Relaxed structures from a DFT study of the aqueous cleavage of the Si-Si bond of SiH2F-SiH3 (a cluster model of silicon) by HF2⁻ with NH4⁺; 3 further explicit waters, its parts already together

They can include metastable forms and fragments. Learned potentials proposed many of the starting structures.

The reactants' complex (3 F, 16 H, 1 N, 3 O and 2 Si atoms, singlet), relaxed in B3LYP-D4 in a continuum of water:
25
pbc="F F F"
F 3.144 0.923 -2.074
Si 1.947 0.995 -0.921
Si 2.221 3.072 0.129
F 0.159 1.118 0.807
F -1.955 0.986 -0.054
N -0.119 -1.532 1.658
O 0.111 -2.686 -0.905
O -2.927 -0.944 1.655
O -1.795 -0.996 -1.924
H 0.722 0.836 -1.731
H 2.24 -0.19 -0.086
H 3.383 3.805 -0.449
H 1.013 3.917 -0.055
H 2.472 2.898 1.583
H -0.917 1.079 0.361
H 0.062 -2.049 0.765
H 0.357 -1.983 2.444
H -1.147 -1.497 1.816
H 0.208 -0.557 1.537
H 0.965 -2.481 -1.315
H -0.537 -2.076 -1.34
H -3.473 -1.573 1.159
H -2.724 -0.228 1.016
H -1.55 -0.601 -2.775
H -1.86 -0.238 -1.302

The products' complex (3 F, 16 H, 1 N, 3 O and 2 Si atoms, singlet), relaxed in B3LYP-D4 in a continuum of water:
25
pbc="F F F"
F -0.264 2.91 -0.202
Si -0.407 1.824 1.165
Si 3.054 -0.926 0.841
F -1.938 1.426 0.678
F -0.57 0.737 2.53
N -2.065 -1.242 -0.533
O -0.093 1.976 -2.736
O -0.014 -0.738 -2.367
O -0.969 -1.899 1.992
H 0.674 0.981 0.615
H -0.273 2.968 2.09
H 2.037 -1.406 1.807
H 4.247 -1.806 0.906
H 3.449 0.463 1.175
H 0.846 -0.914 -1.953
H -1.664 -1.589 0.37
H -2.528 -0.344 -0.351
H -2.746 -1.914 -0.9
H -1.294 -1.089 -1.23
H -0.892 2.25 -3.211
H -0.099 -2.325 1.931
H 2.493 -0.97 -0.532
H -0.186 2.362 -1.836
H -0.774 -0.976 2.267
H -0.026 0.242 -2.517

An intermediate (3 F, 16 H, 1 N, 3 O and 2 Si atoms, singlet), relaxed in B3LYP-D4 in a continuum of water:
25
pbc="F F F"
F -0.072 2.306 3.749
Si -0.074 1.495 2.233
Si -0.909 -0.569 2.982
F -0.069 0.582 0.454
F 1.06 -1.823 -2.98
N 1.542 -1.526 -0.251
O -0.461 -0.012 -3.131
O -2.086 -0.439 -1.022
O 0.722 1.973 -1.729
H -0.981 2.46 1.568
H 1.381 1.65 1.995
H 0.019 -1.675 2.61
H -2.22 -0.869 2.34
H -1.111 -0.632 4.457
H -1.446 -0.036 -0.392
H 0.947 -0.72 0.044
H 1.418 -1.699 -1.271
H 2.527 -1.317 -0.055
H 1.269 -2.362 0.277
H 0.366 -1.006 -3.074
H 0.025 0.768 -2.745
H -1.164 -0.198 -2.448
H -2.877 0.119 -0.973
H 1.69 1.992 -1.766
H 0.505 1.538 -0.874

An intermediate (3 F, 16 H, 1 N, 3 O and 2 Si atoms, singlet), relaxed in B3LYP-D4 in a continuum of water:
25
pbc="F F F"
F 4.147 0.776 1.165
Si 2.909 0.984 0.12
Si 0.17 -1.009 2.503
F -1.115 2.483 -0.25
F 2.789 -0.5 -0.512
N -0.113 -1.309 -1.055
O -2.974 -0.99 -1.332
O -2.193 0.624 0.772
O 0.959 1.292 -1.472
H 1.777 1.32 0.982
H 3.442 1.938 -0.855
H 1.603 -1.465 2.25
H -0.223 -2.103 3.488
H 0.491 0.083 3.517
H -1.598 1.654 0.208
H 0.413 -2.112 -1.414
H 0.226 1.832 -1.091
H -0.084 -1.296 -0.009
H 0.305 -0.417 -1.392
H -3.6 -1.709 -1.144
H -3.349 -0.522 -2.096
H -1.489 0.064 1.233
H -2.557 0.05 0.054
H 1.171 1.691 -2.33
H -1.107 -1.359 -1.342
